According to DFT-PBE, Al–0.15% Y with a grain size of 200 nm and Σ5(310) grain boundaries has a seg. energy of -1.41 eV.
At the DFT-PBE level, Al–0.3% Ca with a grain size of 50 nm and Σ5(310) grain boundaries shows a seg. energy of -1.51 eV.